FeIr₂ (C2/m), Ir-193 Moessbauer spectrometry / r2SCAN meta-GGA / mean isomer shift δ with respect to metallic iridium 0.40 mm/s
La2Ir4ZnGa3 (P-4m2), 193Ir Mössbauer spectrum / r2SCAN meta-GGA / mean isomer shift δ with respect to metallic iridium 0.54 mm/s